Calculated properties

Compound  Case  Method  Remark  ΔE$_{mix}$ vs. isostructural 2D InGaSeTe and 2D InGaSTe [meV/atom]
ordered In$_{0.5}$Ga$_{0.5}$Se$_{0.375}$S$_{0.125}$Te$_{0.5}$  atomically thin sheet  PBE  doubtful: the cell and its end members may not have kept one structure  -0.454
In2Ga2SeSTe2  sheet  PBE  doubtful: the cell and its end members may not have kept one structure  -0.617